Calculated properties

Compound	Symmetry	System	Functional	Remark	Result
Si vacancy with added 3 H near the interface of HfO2/SiO2 on Si(001)	-	3.0 Å below the upper SiO2/Si(001) interface (interface 1), in the Si	DFT (r2SCAN)	one site in one model; a nearby site is lower; a lower state of another sort isn't counted; not checked against measurements	passivation energy E_pass vs. molecular H2 (E_F = E_v + E_g/2 of Si, exothermic if negative) -2.43 eV
α-Al2O3	R-3c	Cd on Al's site, charge +1, spin 1, about C3 symmetry, nucleus: Cd with 6 O at 2.04 to 2.15 Å, part of the defect, 2.15 Å from the atom with the most spin	r2SCAN on HSE06 geometries	the isotropic part lacks core polarization	A_iso(¹¹¹Cd) 326 MHz; b(¹¹¹Cd) [A∥ = a + 2b] 3.99 MHz
excess bromine atom in a-TaN	-	averaged over structural models, ZPE neglected	PBEsol on rescaled r2SCAN geometries	not checked against measurements; a saddle's energy may be too low, if the glass itself settled; a cell of the glass isn't fully settled; the settled glass's own saddles weren't calculated, which makes the barrier unsure; for H in metallic glasses such barriers are mostly above the measured ones; a learned potential made the glass	per-atom permeation barrier relative to gaseous Br2 5.00 eV
amorphous indium-gallium oxide (3:1 In:Ga)	-	In atom (bonded to 5 O; to 6 O without the defect; 3.01 Å from the defect) at interstitial H (charge -1; as H on metal; nearest metals In at 1.7 Å, In at 2.0 Å, In at 3.0 Å, In at 3.3 Å and In at 3.4 Å)	DFT (r2SCAN)	such values missed their lab check, which had only other elements; a learned potential made the glass; usually not the lowest form at this charge	¹¹⁵In NQCC (C_Q) -213 MHz; η_Q 0.85
Pd2Al3	P-3m1	point defect O_i, with one palladium atom dislodged from its original site	r2SCAN + defect scattering theory	not checked against measurements; less reliable, as a host atom has left its site	direction-averaged residual resistivity per atomic percent in the dilute limit 28.6 μΩ cm per at.%; a-axis residual resistivity per atomic percent in the dilute limit 24.8 μΩ cm per at.%; Δρ_0,c per at.% in the dilute limit 36.1 μΩ cm per at.%
dimolybdenum carbide (Mo2C)	Pbcn	point defect Ca_Mo	DFT (r2SCAN)	-	q_Bader(Ca) 1.20 e; Ca magnetic moment 0 μB; defect relaxation volume 7.3 Å3; nearest Ca–C separation 2.27 Å; nearest Ca–Mo separation 2.92 Å
SiH3N(CH3)2* scission to SiH2N(CH3)2* + H* over Ni-terminated δ-phase Ni2Si (100) (lattice axes b < a < c) carrying 3.8 preadsorbed N(CH3)2 per nm²	-	supercell area of 1.05 nm²	harmonic transition-state theory on optB88-vdW//rev-vdW-DF2	the same calculation in rev-vdW-DF2 missed its lab check on clean surfaces' barriers; the surface itself rearranges; the layer rearranges into a higher form than its reference, and a lower one may exist; may be too fast, as any rise to the separated fragments isn't counted	log10 k_f(200 °C) in s⁻¹ 12.0; log10 k_f(300 °C) in s⁻¹ 12.2; log10 k_f(400 °C) in s⁻¹ 12.4; decadic logarithm of the reactive sticking coefficient at 300 °C in the absence of blocking by the layer 0.0
silicon (Si)	-	(N_i–Bi_Si) defect complex, ground-state configuration in each charge state	DFT (r2SCAN)	-	trap level E_t − E_v (1+/0) 0.15 eV; ∂(ε(+1/0) − E_VBM)/∂P 3 meV/GPa; pressure coefficient of the (+1/0) transition level relative to the conduction band, as depth below the CBM -21 meV/GPa